Crystal, System, Theory, Remark, Stable charge across the gap of amorphous InGa3Zn2O8 [e]
germanium on the gallium site with added hydrogen near the interface of a-HfO2 on a-InGa3Zn2O8, "z = 3.3 Å into amorphous InGa3Zn2O8, with z = 0 at interface 1", HSE06, one site in one model; shallow levels aren't counted; includes a wider rearrangement of the stack, 2
hydrogen interstitial close to the amorphous Al2O3/amorphous InGa3Zn2O8 interface, "within amorphous InGa3Zn2O8, 0.1 Å off interface 2, attached to 1 O in charge state q = +1, to 1 Ga and 1 In in charge state q = -1", TASK, one site in one model; shallow levels aren't counted; includes a wider rearrangement of the stack, 1